Computed values

DFT (r2SCAN) run on tetragonal La3SnC2 (space group I4/mmm) finished: theoretical band gap = 0.00 eV
AM05 run on orthorhombic MgY2Ag (space group Amm2) finished: density of states within about 0.2 eV of the Fermi energy = 1.335 states/eV per atom, Fermi-surface average of v_F = 2.276 10⁵ m/s